First-principles data

With DFT (LDA), we obtain for NaGaO2 (R-3m) (+3% biaxial strain in the (0001) plane, other dimensions held) a calculated minimum direct band gap of 3.069 eV.
With N12-SX, we obtain for zinc-blende GaAs (F-43m) a calculated minimum direct band gap of 1.385 eV. As measured, it has a band gap of 1.42 eV (sphalerite, 298 K).
Calculations on Al2Te3 (Cc) (at p = 0.5 GPa) with hybrid DFT (HSE06) yield a calculated minimum direct band gap of 2.283 eV. Measurements on Al2Te3 (hexagonal, P63mc) at ambient pressure find a band gap of 2.2 eV.
Calculations on Cd2Zn3S4Se (R3m) with hybrid DFT (HSE06) yield a calculated minimum direct band gap of 2.416 eV.
With TPSS, we obtain for Pb3SnS4 (R-3m) ((0001) biaxial strain, ε∥ = +2.4%, ε⊥ = 0) a calculated minimum direct band gap of 0.348 eV.
Calculations on In2GaAlO6 (P-6m2) (at p = 10 GPa) with hybrid DFT (HSE06) yield a calculated minimum direct band gap of 4.256 eV.
Calculations on Rb2BaSrSb2 (P-4m2) with hybrid DFT (HSE06) yield a calculated minimum direct band gap of 1.610 eV and a hole effective mass (harmonic mean over directions) of 1.088 m_0.
With hybrid DFT (HSE06), we obtain for ScSeF (P4/nmm) a calculated minimum direct band gap of 1.414 eV.